We ran LDA on CdCl2 in P-3m1, #164 and found that its ΔH_f is -1.5 eV per atom. Measurements on CdCl2 (R-3m) find a formation enthalpy of -391.5 kJ/mol (298 K).
When Hf2SeTe3 in P3m1, #156 is calculated with optB88-vdW (remark: doubtful: it includes the strain energy of another functional's geometry), the ΔH_f is -0.8 eV per atom.